Computed values

Crystal & Space group & System & Theory & Remark & Result & expt. \\
\hline
CrCo2PtN & P4/mmm & - & DFT-HSE06 & doubtful: it includes the strain energy of another functional's geometry & E$_{form}$ -0.22 eV per atom & - \\
HfS$_8$SnV$_2$ & P2/m & - & HISS & - & highest spin moment of any atom 1.733 μ_B & - \\
sodium hexafluoroaluminate (Na$_3$AlF$_6$) & I4/mmm & under 15 GPa & DFT-HSE06 & - & unit cell dimension a 5.564 angstrom; lattice parameter c 7.540 angstrom; density 2.987 g/cm³; average nearest-neighbor distance ⟨d$_{NN}$⟩ 1.846 angstrom; smallest first-neighbour distance of sodium 1.963 angstrom; maximum distance from Na to its first-shell neighbors 2.169 angstrom & Na3AlF6 (cryolite, P21/c) at ambient pressure: density = 3 g/cm³ (specific gravity, rounded) \\
Na8SF6 & R-3 & - & DFT-PBEsol & - & E$_{form}$ -2.26 eV per atom & - \\
AuCuF$_2$Pb$_2$S$_2$ & P-4m2 & - & SevenNet-0 (machine-learned potential) & - & minimum optical phonon frequency ω$_{min}$ at the Γ point (imaginary modes negative) -139.6 cm⁻¹ & - \\
Nb$_2$Rh & Fmmm & - & rev-vdW-DF2 & - & minimum optical phonon frequency ω$_{min}$ at the Γ point (imaginary modes negative) 98.44 cm⁻¹ & - \\
LaMnP2 & R-3m & constrained to the LaTiP2 lattice & SCAN+rVV10 & - & magnetic moment 0.87 μB per atom & - \\
Bi$_2$Sb$_2$Se$_3$Te$_3$ & R3m & R3m ordering, 20% unlike pairs & HSE06+D3(BJ) & doubtful: it includes the strain energy of another functional's geometry & energy relative to the R-3m ordering with 0% unlike pairs 3.457 meV/atom & - \\